First-principles data

Calculations on Mg4HgTe5 [R-3m] with GGA-PBEsol yield a density of states within about 0.2 eV of the Fermi level of 0.241 states/eV per atom.